First-principles data

r²SCAN predicts that the (010) surface of Ba2InPbP in P21/m (7.1 Å film) has a mean distance to the nearest neighbour of 2.846 Å, a distance between the film's outermost nuclei of 5.572 Å and a shortest distance between two atoms of 2.489 Å. r²SCAN gives the (010) face of CoPTe in #14 (5.8 Å slab) a mean distance to the nearest neighbour of 2.259 Å, a distance between the film's outermost nuclei of 4.604 Å and a shortest distance between two atoms of 2.106 Å. r²SCAN predicts that the (001) face of Co-Pt-Ni compound Co₂PtNi₈ in #12 (5.4 Å slab) has a mean distance to the nearest neighbour of 2.398 Å, a distance between the film's outermost nuclei of 4.794 Å and a shortest distance between two atoms of 2.359 Å. r²SCAN predicts that the (010) surface of NbMoAl6 in C2/m (5.8 Å film) has a mean distance to the nearest neighbour of 2.640 Å, a distance between the film's outermost nuclei of 3.912 Å and a shortest distance between two atoms of 2.552 Å. r²SCAN predicts that the (001) face of titanium molybdenum carbide (Ti₄MoC₄) in #87 (6.5 Å slab) has a mean distance to the nearest neighbour of 2.071 Å, a distance between the film's outermost nuclei of 4.421 Å and a shortest distance between two atoms of 2.046 Å. PBEsol predicts that the (0001) face of palladium selenide (Pd₃Se₂) in #155 (5.2 Å slab) has a mean distance to the nearest neighbour of 2.429 Å, a distance between the film's outermost nuclei of 4.106 Å and a shortest distance between two atoms of 2.411 Å. r²SCAN predicts that the (110) surface of CrAs2 in C2/m (8.8 Å film) (remark: doubtful) has a mean distance to the nearest neighbour of 2.413 Å, a distance between the film's outermost nuclei of 8.040 Å and a shortest distance between two atoms of 2.376 Å. r²SCAN predicts that the (100) face of KNi₂Sb₂P₂ in #71 (9.4 Å slab) has a mean distance to the nearest neighbour of 2.444 Å, a distance between the film's outermost nuclei of 8.129 Å and a shortest distance between two atoms of 2.131 Å.